Simulation summary

HoLiS2 in No. 166, temperature: 300, carriers: holes, doping: 19 by derived from HSE06 and from r2SCAN's bands with HSE06's correction to the gap (with spin-orbit coupling) (remark: 4f levels left out) => computed band gap in the presence of spin-orbit coupling 2.71 eV
BPN2 in No. 31, temperature: 300, bands: hse06, carriers: holes, doping: 19 by derived from HSE06 and from r2SCAN's bands fitted to HSE06's (with spin-orbit coupling) => computed band gap in the presence of spin-orbit coupling 2.47 eV
ZnGa2P4 in P21, temperature: 300, carriers: holes, doping: 19 by r2SCAN's bands with HSE06's correction to the gap (with spin-orbit coupling) => computed band gap in the presence of spin-orbit coupling 2.08 eV
SnLuSbO6 in No. 149, temperature: 300, carriers: electrons, doping: 19 by r2SCAN's bands with HSE06's correction to the gap (with spin-orbit coupling) => computed band gap in the presence of spin-orbit coupling 4.82 eV
LuSI in No. 59, temperature: 300, carriers: holes, doping: 19 by r2SCAN's bands with HSE06's correction to the gap (with spin-orbit coupling) => computed band gap in the presence of spin-orbit coupling 3.14 eV
ordered Cd0.5Zn0.5Te in No. 122 by r2SCAN's bands with HSE06's correction to the gap (with spin-orbit coupling) => computed band gap in the presence of spin-orbit coupling 1.63 eV
Cs3Au3Sb2 in R-3m, temperature: 600, carriers: holes, doping: 19 by r2SCAN => computed band gap in the presence of spin-orbit coupling 1.35 eV
BeMgGeSe4 in No. 82, temperature: 300, carriers: holes, doping: 19 by derived from HSE06 and from r2SCAN's bands with HSE06's correction to the gap (with spin-orbit coupling) => computed band gap in the presence of spin-orbit coupling 2.55 eV
InSCl in P21/m, temperature: 300, bands: hse06, carriers: electrons, doping: 19 by derived from HSE06 and from r2SCAN's bands fitted to HSE06's (with spin-orbit coupling) => computed band gap in the presence of spin-orbit coupling 2.63 eV
ordered Cd0.75Zn0.25Te in No. 121, temperature: 300, bands: hse06, carriers: electrons, doping: 19 by derived from HSE06 and from r2SCAN's bands fitted to HSE06's (with spin-orbit coupling) => computed band gap in the presence of spin-orbit coupling 1.43 eV
Sn2PbSr6Se9 in No. 8 by HSE06 => computed band gap in the presence of spin-orbit coupling 2.09 eV
lanthanum oxytelluride in No. 139, temperature: 300, bands: hse06, carriers: holes, doping: 19 by derived from HSE06 and from r2SCAN's bands fitted to HSE06's (with spin-orbit coupling) => computed band gap in the presence of spin-orbit coupling 2.58 eV
BaPbTi2O6 in P4mm, temperature: 300, bands: hse06, carriers: holes, doping: 19 by derived from HSE06 and from r2SCAN's bands fitted to HSE06's (with spin-orbit coupling) => computed band gap in the presence of spin-orbit coupling 3.03 eV
Ga2ZnGeO6 in No. 146, temperature: 300, carriers: electrons, doping: 19 by r2SCAN's bands with HSE06's correction to the gap (with spin-orbit coupling) => computed band gap in the presence of spin-orbit coupling 4.14 eV
KSbBr4 in Pnna, gap: HSE06, wavelength: 589, thickness: 500 by HSE06 (with r2SCAN's spin-orbit coupling added) => computed band gap in the presence of spin-orbit coupling 3.41 eV, computed band gap indirectness with SOC (E_dir − E_g) 0.04 eV
BeICl in Cmmm, temperature: 300, bands: hse06, carriers: holes, doping: 19 by derived from HSE06 and from r2SCAN's bands fitted to HSE06's (with spin-orbit coupling) => computed band gap in the presence of spin-orbit coupling 5.18 eV